Computed values

transition-state theory on r2SCAN+rVV10 predicts that the reaction GaCl3 → GaCl2* + Cl* at a full inhibitor layer of (dimethylamino)trimethylsilane (bound by SiMe3(NMe2) + H* → SiC3H9* + C2H7N; 2.5 per nm²) on a-HfO2 (6.7 OH/nm²) (1.19 nm² cell, gas at 10 Pa) (remark: not checked against measurements; one patch of a glass that a learned potential made; the product can fall back, so it assumes a further step that takes 1 s; with estimated vibrations) has a log10(r_net / s⁻¹) per site at 250 °C, competing reactions neglected of -11.7 and a log10(r_net / s⁻¹) per site at 350 °C, competing reactions neglected of -9.8.